Calculated properties

Compound; Symmetry; Method; Peak figure of merit with holes at 600 K for the lattice scaled from 300 K
Rb2SiAs2; Ibam; derived from AMSET without the carriers' screening of phonons (r2SCAN's bands fitted to HSE06's, with spin-orbit coupling), and from the phonons' Boltzmann equation (r2SCAN); 0.217